Simulation summary

We ran DFT-PBEsol on Nb incorporated on the Zr sublattice in LaZrSi (space group P4/nmm) (1 in every 8 substituted) and found that its substitution energy is 0.23 eV. We ran DFT-r2SCAN on a GdNbO4(010) slab (space group P2/c) (thickness t = 10.9 Å) and found that its magnetic moment is 1.17 μB per atom. When AuCuGa2O4 (space group P-6m2) is calculated with DFT-PBEsol (remark: doubtful: the gap is so narrow that the bands may be inverted), the effective mass of electrons is 0.43 m_0. We ran DFT-HSE06 on a neutral S monovacancy (site 1 of 4) in Cd4SnS4Se (space group Cm) (supercell size: 30 atoms, reference: pure elements) (remark: doubtful: it includes the strain energy of another functional's geometry) and found that its formation energy is 2.59 eV. We ran DFT (LDA) on a neutral Li interstitial in Hf2Pt2InSb (space group Fdd2) (24-atom cell, from the pure elements) (remark: doubtful: it includes the strain energy of another functional's geometry) and found that its formation energy is 0.22 eV. We ran rVV10 on a nanosheet of SnSSe (space group C2/m) (2 ML) and found that its CBM depth below vacuum is 5.55 eV. When a neutral As monovacancy (site 6 of 6) in Al7PAs6 (space group R3m) (supercell size: 42 atoms, reference: pure elements) is calculated with WC (remark: doubtful: it includes the strain energy of another functional's geometry), the formation energy is 3.81 eV. When Cu3NiO4 (space group Fmmm) is calculated with DFT-HSE06, the formation enthalpy is -0.84 eV/atom. We ran DFT-HSE06 on a neutral interstitial H atom in Cs3Ag3P2 (space group R-3m) (calculated in a cell of 32 atoms) and found that its theoretical largest energy gap near the Fermi level is 1.959 eV and its theoretical HOMO-LUMO gap is 0.000 eV. We ran SG4 on a neutral interstitial N atom in SrPdRhGe2 (space group P4/nmm) (calculated in a cell of 30 atoms) and found that its density of electronic states g(E) within roughly 0.4 eV on either side of the Fermi level is 0.400 states/eV per atom. We ran DFT (LDA) on Ru substituting for Co (12-fold site) in Co2Al5 (space group P63/mmc) (1 in 8) and found that its density of electronic states g(E) within roughly 0.4 eV on either side of the Fermi level is 0.354 states/eV per atom. We ran DFT-HSE06 on the (0001) surface of VPd3 (space group P63/mmc) (8.8 Å film) (remark: doubtful: the cells may be in different spin or electronic states, so their differences needn't come from the stated change) and found that its electron work function is 4.52 eV. We ran CAM-B3LYP on a neutral O vacancy (5-fold site) in CsSr2Nb3O10 (space group P4/mmm) (32-atom cell) (remark: doubtful: the k-mesh, or the interpolation on it, may be too coarse) and found that its theoretical largest energy gap near the Fermi level is 3.610 eV, its total magnetic moment per cell is 0.500 μB and its maximum site-projected spin moment is 0.111 μB. When Si incorporated on the Sb sublattice in PoSbI (space group C2/m) (1 in every 12 substituted) is calculated with vdW-DF2 (remark: doubtful: it includes the strain energy of another functional's geometry), the substitution energy is 1.21 eV. We ran DFT-r2SCAN on Se incorporated on the As sublattice (site 6 of 7) in ordered Ga0.625Al0.375P0.125As0.875 (space group P1) (1 in every 14 substituted) (remark: doubtful) and found that its substitution energy is 0.66 eV. We ran DFT-PBEsol on a Ti2Mo2CN(010) slab (space group Imm2) (thickness t = 4.2 Å) and found that its electron work function is 3.85 eV.